First-principles data

crednerite CuMnO2, gap: HSE06, wavelength: 589, thickness: 100 by r2SCAN+U with independent particles and HSE06's gap, at 589 nm => refractive index at 589 nm, if that lies below the direct gap 2.63, birefringence at 589 nm, if that lies below the direct gap 0.549
Y4Pd3Ga16 [P4/mmm, #123] by PBEsol => magnetic moment 0.00 μB/atom
Ho2Ni2Al(011) [Immm, #71], non-spin-polarized by r2SCAN => surface energy 1.41 J/m2
CdAlAsSe [R3m, #160], temperature: 300, bands: hse06, carriers: electrons, doping: 19 by AMSET without the carriers' screening of phonons (r2SCAN's bands fitted to HSE06's, with spin-orbit coupling) => Seebeck coefficient with 10¹⁹ electrons per cm³ at 300 K by AMSET -90 μV/K, peak power factor with electrons at 300 K by AMSET 3.8 μW/(cm K²), peak power factor with electrons at 300 K by AMSET along the best axis 4.2 μW/(cm K²), ratio of the best axis's peak power factor with electrons at 300 K by AMSET to the worst axis's at that doping 1.2, peak figure of merit with electrons at 300 K for an assumed lattice 0.10
Ti3Re2Cd [P4/mmm] by rev-vdW-DF2 => density 10.76 g/cm³, energy above competing phases 3 meV/atom, states at Fermi level 0.80 per eV per atom
ordered Mg0.5Zn0.5S [Pna2_1, #33] by r2SCAN => Debye mean of the sound speeds 3.29 km/s, highest sound speed in any direction 6.17 km/s, lowest sound speed in any direction 2.72 km/s, acoustic impedance of a polycrystal 17.6 MRayl, least lattice thermal conductivity at 300 K by Cahill's model 0.77 W/(m K)
LaGe [Cmcm, #63] by phonons alone in r2SCAN, at 300 K => mean free path of electrons at 300 K in r2SCAN, with any correction for spin-orbit coupling 3.5 nm, phonon-limited resistivity at 300 K in r2SCAN, with any correction for spin-orbit coupling 66.12 μΩ cm
CsMo6Se7(10-11) [R-3, #148] by r2SCAN => surface energy 0.21 J/m2